According to DFT-PBEsol, Sb2SeO6 (space group No. 68) has a 50th-percentile optical transition energy of 5.497 eV.
At the RPA@PBEsol level, VFe2 (space group No. 139) (remark: doubtful: it includes the strain energy of another functional's geometry) shows an E_f of -0.14 eV atom⁻¹.
According to PET-OMat-S (machine-learned potential), V3Si5C8 (space group No. 156) has a Voigt–Reuss–Hill shear modulus of 95.73 GPa, a modulus of elasticity (Hill average) of 246.9 GPa, a C11 of 370.0 GPa, a C12 of 105.2 GPa, a C13 of 110.4 GPa and a C33 of 367.8 GPa.
At the MACE-MPA-0+D3(BJ) (machine-learned potential) level, MgZnIn4O8 (space group Amm2) shows an atomic volume of 11.8 Å³ per atom.
At the DFT-HSE06 level, Sr2Ni3ZnGa4 (space group No. 115) (remark: doubtful: it relaxed to a cell whose proportions differ from the given one's by over 8%) shows an atomic volume of 18.5 Å³ per atom.
According to HSE06+D3, C6H8B2O4 (space group P-1) (+2.4% biaxial strain in the (010) plane, other dimensions held) has a calculated electronic band gap of 4.43 eV.
At the DFT-PBEsol level, MnPtPd2 (space group No. 123) (on the lattice of MnPtNi2) shows a net magnetization of 0.97 μ_B/atom.
At the DFT-HSE06 level, Ni7Ga (space group No. 139) (remark: doubtful) shows an atomic volume of 11.1 Å³ per atom.
According to DFT-PBEsol, NiPtAl2 (space group No. 123) has a DOS near EF (about ±0.2 eV) of 0.415 states/eV per atom and an avg. Fermi velocity vF of 6.587 10⁵ m/s.
At the sX-LDA level, Cr2AlInSe6 (space group No. 8) (spins ferromagnetic) shows a net magnetization of 0.60 μ_B/atom.
According to DFT-r2SCAN, Rh4Co4Hg4Al3Ga (space group No. 215) (at 6 GPa) (remark: doubtful: the average over energy may be far from the value at the Fermi level itself, and can even change the other way) has a DOS near EF (about ±0.4 eV) of 0.565 states/eV per atom.
According to DFT-r2SCAN, MgPb4SSe4 (space group I4/m) (+1% biaxial strain in the (001) plane) has a harmonic average of the effective mass of holes over crystal directions of 0.230 mₑ.
At the EAM (force field) level, NiAl2 (space group No. 12) (+0.75% biaxial strain in the (100) plane) shows an energy difference ΔE with respect to the unstrained lattice of 1.098 meV atom⁻¹ and an average in-plane stress (tensile positive) of 1.731 GPa.
At the DFT-PBEsol level, BaBiO3 (space group No. 221) (at 8 GPa) shows a 589 nm reflectivity of 2.028 %, an index of refraction at 589 nm of 1.322, an extinction coefficient κ (λ = 589 nm) of 0.074, an index of refraction at 193 nm of 2.366 and an extinction coefficient κ (λ = 193 nm) of 1.053.
At the rVV10 level, SnH3Cl (space group No. 36) shows a calculated electronic band gap of 3.82 eV.
According to DFT-r2SCAN, YCuSe2 (space group No. 12) has an atomic volume of 23.2 Å³ per atom.